First-principles data

[r2SCAN] Co2IrRu3Nb2 (Pmm2), at 10 GPa: distance from Ir to its farthest first-shell neighbor = 2.734 Å, volume change = -3.216 %
[r2SCAN] Ir7Nb5 (Pmm2), at 12 GPa: distance from Ir to its farthest first-shell neighbor = 2.871 Å, volume change = -3.802 %
[r2SCAN] PtSn4-type Sn4Ir, ε_biax = -1.2% in the (010) plane: distance from Ir to its farthest first-shell neighbor = 2.755 Å, lattice strain Δd/d0 of the (010) planes = 0.976 %
[r2SCAN] IrTiHf2O8 (C2/m), ε_biax = -3% in the (001) plane: distance from Ir to its farthest first-shell neighbor = 2.035 Å, lattice strain Δd/d0 of the (001) planes = 3.941 %
[r2SCAN] Al2CuIr (Cmme), at 6 GPa: distance from Ir to its farthest first-shell neighbor = 3.128 Å, volume change = -2.893 %
[r2SCAN] K2BaIrO5 (Immm), at 6 GPa: distance from Ir to its farthest first-shell neighbor = 1.936 Å, volume change = -6.348 %
[r2SCAN] Sr2IrPtGa4 (Amm2), +1.5% biaxial strain in the (001) plane: distance from Ir to its farthest first-shell neighbor = 2.584 Å, lattice strain Δd/d0 of the (001) planes = -1.173 %
[r2SCAN] AlIr6Zn5 (Immm), +2% [100] uniaxial strain: distance from Ir to its farthest first-shell neighbor = 2.632 Å, average strain perpendicular to the loading direction = -0.556 %